We ran r²SCAN on Pd₂Au₇P (space group #65) (non-spin-polarized) and found that its E_f is -0.1 eV atom⁻¹.

When LiSrAs (space group #189) is calculated with r2SCAN+rVV10, the E_f is -1.2 eV atom⁻¹.

When La₂Mn₇O₁₀ (space group #119) is calculated with r2SCAN+U, the E_f is -2.3 eV atom⁻¹.

When Ca2PdGe (space group Cmcm) is calculated with r²SCAN, the E_f is -0.8 eV atom⁻¹.

When ordered Ta₀.₅Nb₀.₅Te₂ (space group #164) is calculated with r2SCAN+D4, the E_f is -0.5 eV atom⁻¹.

When Tl₂Mn₃Se₆ (space group #12) is calculated with r²SCAN, the E_f is -0.7 eV atom⁻¹.

When CsLuSe₂ (space group #187) is calculated with r2SCAN+rVV10, the E_f is -1.9 eV atom⁻¹.

When Ag₂Fe₄S₇ (space group #5) is calculated with r²SCAN, the E_f is -0.5 eV atom⁻¹.